| Compound | Symmetry | Case | Method | Remark | Result | lab value |
|---|---|---|---|---|---|---|
| Ga2S2Se | P-3m1 | - | RPBE | - | density of states N(E) averaged over approximately E_F ± 0.2 eV 0.402 states/eV per atom | - |
| indium monoselenide | I4/mcm | - | PBE | - | formation energy from the elements -0.5 eV per atom | InSe (rhombohedral, R3m): formation enthalpy -118 kJ/mol (298 K) |
| ScTaO2S2 | R-3m | - | LDA | doubtful: the gap is so narrow that the bands may be crossed or inverted | theoretical band-gap energy 0.1 eV | - |
| Sc2Ge2Te5 | P-3m1 | (0001) plane strained biaxially by -1.2% | rev-vdW-DF2 | - | length of lattice vector a 4.119 Å; length of lattice vector c 17.20 Å; mass per unit volume 5.735 g/cm³; nearest-neighbor distance averaged over all atoms 2.905 Å; minimum first-shell coordination distance d_min of Te 2.834 Å; maximum first-shell bond length around tellurium 3.052 Å | - |
| Li2Ti3VO8 | P63mc | - | PBE+U | - | magnetic moment per atom 0.0 μB per atom | - |
| BiSb3Se2Te4 | R3m | +2% biaxial strain in the (0001) plane | PBE+D3(BJ) | - | strain along the (0001) plane normal -2.216 % | - |
| Sr2TiSnO6 | P4/mmm | - | optB88-vdW | doubtful | harmonic average of the effective mass of holes over crystal directions 1.145 mₑ | - |
| Ti8O13 | R-3 | - | HSEsol | - | theoretical minimum vertical band gap 0.632 eV | - |
| NbZr2O6 | P-3m1 | (0001) plane strained biaxially by +3.6% | PBEsol | - | mean atomic volume 11 Å³ per atom | - |
| In3P2As | Imm2 | - | PET-OMAD-S+D3(BJ) (machine-learned potential) | - | θ_D from elastic constants 266.7 K | - |
| GaAl2BN4 | Pmm2 | - | HSE06@PBE | - | theoretical minimum vertical band gap 3.412 eV | - |
| Zn2SSe | P3m1 | - | PBE | without LO-TO splitting | highest optical phonon frequency at Γ 287 cm⁻¹ | - |
| Mg2CdZnO4 | P3m1 | (11-20) plane strained biaxially by -2% | PBEsol | - | length of lattice vector a 3.294 Å; length of lattice vector c 10.54 Å; mass per unit volume 4.767 g/cm³; nearest-neighbor distance averaged over all atoms 1.980 Å; minimum first-shell coordination distance d_min of O 1.947 Å; maximum first-shell bond length around oxygen 2.195 Å | - |
| Ge2SSe | R-3m | - | PET-OMat-S (machine-learned potential) | - | mean atomic volume 21 Å³ per atom | - |
| MgCu3O4 | Pm | - | PBEsol | - | density of states N(E) averaged over approximately E_F ± 0.2 eV 0.854 states/eV per atom | - |
| ZrNb4VN6 | P3m1 | under 12 GPa pressure | r²SCAN | - | density of states N(E) averaged over approximately E_F ± 0.4 eV 0.490 states/eV per atom | - |